First-principles data

compound, method, clearing potential [eV], mean surface stress [N/m], distance to a phase boundary [eV]
Al in Si(001) at +3% strain under Br at Δμ = −0.4 eV, r2SCAN, -1.12, 0.102, 0.68